formula; symmetry; system; method; remark; result
ordered Hf0.75Zr0.25O2; #25; ε_biax = +1.2% in the (100) plane; DFT-PBE; -; "hole mass (harmonic mean over directions) 1.281 m_e; energy relative to the unstrained cell 2.285 meV/atom; mean in-plane stress, positive in tension 2.833 GPa"
B2NP; #160; -; DFT-PBE; doubtful: the gap is so narrow that the bands may be inverted; hole mass (harmonic mean over directions) 0.297 m_e
ZnBi2SnO6; #146; -; DFT (LDA); -; hole mass (harmonic mean over directions) 2.093 m_e
ordered Sn0.5Ge0.5Se0.25Te0.75; #8; uniaxially strained by -2% along [001]; revPBE; -; hole mass (harmonic mean over directions) 0.361 m_e
BP (boron monophosphide); #216; at the lattice parameters of BAs; DFT-r2SCAN; -; hole mass (harmonic mean over directions) 0.262 m_e
ordered InP0.8As0.2; #160; under +6.75% shear between [0001] and [1-100]; LAK; -; "hole mass (harmonic mean over directions) 0.194 m_e; energy relative to the unstrained cell 11.05 meV/atom; shear stress 1.927 GPa"
CaPbHfTiO6; Pm; at 3 GPa; DFT-r2SCAN; doubtful: the cells may differ in a second way, such as a distortion that only some of them made, so their differences needn't come from the stated change; hole mass (harmonic mean over directions) 1.021 m_e
YSc2N3; #164; -; DFT-r2SCAN; -; "hole mass (harmonic mean over directions) 0.359 m_e; shear modulus (Hill average) 146.8 GPa; Young's modulus (Hill average) 351.5 GPa; elastic constant C11 387.8 GPa; elastic constant C12 99.05 GPa"